Calculations on H interstitial near the amorphous La$_{2}$O$_{3}$/amorphous SiO$_{2}$ interface (4.2 Å from interface 1 in a-SiO$_{2}$, bonded to 1 O for q = +1 and to 1 Si for q = -1) with HSE06 (remark: one site in one model; not converged with the cell's size; its depth differs with its charge; this method missed its lab check) yield a thermodynamic transition level ε(+1/-1) relative to the valence band maximum of amorphous La$_{2}$O$_{3}$ of 3.19 eV, a thermodynamic transition level (+1/-1), energy below the conduction band minimum of amorphous La$_{2}$O$_{3}$ of 1.54 eV, a thermodynamic transition level ε(+1/-1) relative to the valence band maximum of amorphous SiO$_{2}$ of 5.20 eV and a thermodynamic transition level (+1/-1), energy below the conduction band minimum of amorphous SiO$_{2}$ of 2.28 eV.
With HSE06, we obtain for O vacancy near the amorphous La$_{2}$O$_{3}$/amorphous HfO$_{2}$ interface (at a depth of 4.3 Å in amorphous HfO$_{2}$ from interface 1, 3-fold coordinated by Hf) (remark: one site in one model; this method missed its lab check) a thermodynamic transition level ε(+1/0) relative to the valence band maximum of amorphous La$_{2}$O$_{3}$ of 3.15 eV, a thermodynamic transition level (+1/0), energy below the conduction band minimum of amorphous La$_{2}$O$_{3}$ of 1.58 eV, a thermodynamic transition level ε(+1/0) relative to the valence band maximum of amorphous HfO$_{2}$ of 3.82 eV and a thermodynamic transition level (+1/0), energy below the conduction band minimum of amorphous HfO$_{2}$ of 1.73 eV.